DFT results

| compound | space group | case | functional | result | observed |
|---|---|---|---|---|---|
| CuInO₃ | R3m | - | r²SCAN | unit-cell parameter a 3.402 Å; unit cell dimension c 16.85 Å | - |
| CoCr₂Se₄ | C2/m | - | HISS | largest atomic spin magnetic moment 3.203 Bohr magnetons | - |
| MnCo₂Si | P4/mmm | As_Si center, 1 in 8 | PBEsol+DMFT | largest long-lived d-shell local moment in the paramagnetic state 3.326 Bohr magnetons; largest instantaneous d-shell magnetic moment 3.519 Bohr magnetons | - |
| Li3PO4 | I-42m | - | PBEsol | formation energy -2.5 eV/atom | Li3PO4 (phase not stated): formation enthalpy = -2.7152 eV/atom (298.15 K) |